DFT results

Task: estimate the rev-vdW-DF2 result for CHCHNH adsorbed on NiAl(110) exposing both Al and Ni atoms.
Answer: adsorbate N–H bond length 1.02 Å

Q: What does RPBE//r²SCAN+rVV10 give for the reaction SiH2Cl2(g) → SiH2Cl* + Cl* (dissociative adsorption; SiH2Cl goes to the Sn atom and Cl to the Si atom) at the two atoms of one dimer (bare Si and bare Sn) on H/Si(001)-(2×1), H-covered everywhere but the reaction site (cell cross-section 2.36 nm² parallel to the surface) (remark: not checked against measurements)?
A: The E_ads before reaction (negative = bound) is 0.11 eV and the E_rxn (product vs. separated reactants) is -1.06 eV.

Task: estimate the r²SCAN+rVV10 result for w-Al0.67Sc0.33N with Mg at 6.25% of the metal sites and charge-balancing vacancies at 2.08% of the N sites (fully relaxed, single Al29Sc16Mg3N47 SQS) (remark: not checked against measurements).
Answer: cell length a 3.290 Å and unit-cell edge c 4.981 Å

Task: estimate the DD-PBE0 on HSE06 geometries result for the P_N-V_N associate in gallium(III) nitride (charge 0, spin 1/2, about Cs symmetry, nucleus: Ga with 3 N at 1.94 to 1.99 Å, with the most spin, mean of 2 alike) (remark: the isotropic part lacks core polarization).
Answer: Fermi contact term for ⁶⁹Ga 741 MHz and ⁶⁹Ga anisotropic hyperfine parameter b (A∥ = a + 2b) 35.6 MHz

Task: estimate the optB88-vdW//rev-vdW-DF2 result for the dissociation of adsorbed CH3C(CH3)OH into adsorbed CH3C(CH2)OH and H on Mo(110) (remark: not checked against measurements).
Answer: ΔE_r (each adsorbed species calculated separately) -0.73 eV

Q: What does PBEsol + Landauer transport give for Ti guest atoms at the symmetric (10-13)[1-210] tilt boundary of hcp Ru (replacing Ru, 1.5 solute atoms per nm²) (remark: the same calculation in r2SCAN missed its lab check on pure metals' clean boundaries; may not be converged)?
A: The change in specific resistance relative to the clean grain boundary is 0.072 fΩ m², the area-specific resistance is 0.392 fΩ m², the average probability of electron reflection is 40.7 % and the specific Landauer conductance (per unit area) is 1.039 ×10¹⁵ S/m².

Task: estimate the optB88-vdW//rev-vdW-DF2 result for atomic Mo overlayer on the Si-terminated (112) plane of MoSi2 with tetragonal crystal structure (1.24 nm² of surface per periodic cell) (remark: not checked against measurements; the surface itself rearranges; lies above a mixture of thinner and denser layers in rev-vdW-DF2; may be far too high, as forms that rebuild the surface were set aside).
Answer: adlayer formation energy per adsorbate at 14.5/nm², with bulk Mo as the reference state 0.63 eV

Task: estimate the PBE0-D3(BJ)//ωB97X-D3(BJ) result for the appearance of Cl⁺ from gaseous InCl2I under electron impact (co-products: InClI + 2 e⁻) (remark: not checked against measurements).
Answer: thermochemical threshold E_th(0 K) 16.53 eV

Task: estimate the RPBE//r²SCAN+rVV10 result for the reaction Mg(TMEDA)* + 2 F* → Mg vacancy + MgF2(TMEDA)(g) (TMEDA = tetramethylethylenediamine) at a top Mg atom (originally bonded to 5 F) on (110)-oriented MgF2 surface (simulation cell with a 1.58 nm² cross-section parallel to the surface) (remark: not checked against measurements).
Answer: etch product desorption energy 2.90 eV

Q: What does r²SCAN give for LN (space group R3c) (LiNbO3-type crystal, 1D strain normal to (11-20), transverse cell dimensions held constant)?
A: The minimum acoustic wave modulus ρv_min² (7.5% strain in tension) is 4.4 GPa.

Task: estimate the r²SCAN result for an O atom (bonded to 1 In, 1 Ga and 1 Zn; 2.73 Å from the defect) at an O vacancy (charge 0; the missing O was bonded to 1 In, 1 Ga and 2 Zn; nearest metals Ga at 1.5 Å, Zn at 1.5 Å, In at 2.2 Å, Zn at 2.5 Å and Zn at 3.6 Å) in amorphous InGaZnO4 (cooled at 3 K/ps) (remark: not checked against measurements; a learned potential made the glass; with the core hole its sign may differ).
Answer: initial-state oxygen 1s core-electron binding energy minus its mean value in the film without defects -0.09 eV and defect-induced initial-state shift in the O 1s binding energy of the same atom 0.12 eV

Task: estimate the RPBE//rev-vdW-DF2 result for the step MoI4* + H* → MoI3* + HI* on Mo5Si3(110) with Si termination (remark: only an estimate, as no saddle converged).
Answer: activation energy E_a (reference: reactants adsorbed separately) 1.64 eV